DFT results

| Crystal | Space group | Method | Result | experimental value |
|---|---|---|---|---|
| LaPdCu4 | P-6m2 | r2SCAN meta-GGA | abs(C_Q) for Pd 97.6 MHz; highest Pd NQR frequency 29.3 MHz | - |
| La2PdAu4Ga3 | P-4m2 | r2SCAN meta-GGA | n(La 5d) per atom summed over filled states 2.0; DOS-weighted average of E − E_F over occupied La 5d states -2.62 eV; n(La 4f) per atom summed over filled states 0.2; DOS-weighted average of E − E_F over occupied La 4f states -1.90 eV; n(Pd 4d) per atom summed over filled states 9.4; DOS-weighted average of E − E_F over occupied Pd 4d states -2.60 eV | - |
| Fe3Ge | Pmmn | r2SCAN meta-GGA | net magnetic moment μ 1.96 μB per atom | Fe3Ge (hexagonal D0_19 (ε), P63/mmc): saturation moment per atom 1.65 μB (0 K) |
| Fe3InSn2 | P6/mmm | r2SCAN meta-GGA | Fe-projected spin moment magnitude from a calculation with spin-orbit coupling 2.53 Bohr magnetons | - |
| NbFe4Ru | F-43m | r2SCAN + SOC | spin magnetization 1.64 T | - |
| ordered Ta0.75Nb0.25V2 | P3m1 | r2SCAN meta-GGA | minimum V–V interatomic distance 2.49 Å; minimum Ta–V interatomic distance 2.89 Å; minimum Nb–V interatomic distance 2.90 Å | - |
| NaIrCdH6 | F-43m | r2SCAN meta-GGA | mean atomic volume 9.3 Å3/atom | - |
| Sr3Al2N4 | Pnna | r2SCAN meta-GGA | n(Al 3p) per atom summed over filled states 0.9; occupied Al 3p band center relative to the valence band maximum -2.61 eV; n(N 2p) per atom summed over filled states 4.7; occupied N 2p band center relative to the valence band maximum -1.65 eV | - |
| Cs2Au2UTe4 | C2/m | r2SCAN+rVV10 | Fermi-level DOS including spin-orbit effects 0.31 per eV per atom | - |
| NaTl2V3F12 | R-3m | r2SCAN+U shifted to the HSE06 gap | n(E ⊥ c) at 589 nm 1.60; refractive index n in the crystallographic c direction at λ = 589 nm 1.64 | - |
| Fe2TcCl8 | C2/m | r2SCAN+U+rVV10 | net magnetic moment μ 0.00 μB per atom | - |
| Tb6NiBr10 | P-1 | r2SCAN+rVV10 | average Bader charge of Tb 1.67 e; average Bader charge of Ni -2.65 e; average Bader charge of Br -0.74 e | - |
| Mg6RhBi2 | P-62m | r2SCAN meta-GGA | calculated band gap including spin-orbit coupling 0.00 eV | - |
| LiLaBi | P63/mmc | r2SCAN+rVV10 | wavelength at the reflectance minimum 420 nm; reflectivity at the bottom of the spectral dip 38 % | - |
| ScZrNi4In2 | P-6m2 | r2SCAN meta-GGA | shear modulus of elasticity 49.1 GPa; elastic modulus (E) 131 GPa; Poisson ratio 0.34; density 7.86 g/cc; bulk modulus B 134 GPa; universal anisotropic index 0.06 | - |
| Fe5Ge3 | Cmcm | r2SCAN meta-GGA | mean atomic volume 12.8 Å3/atom | - |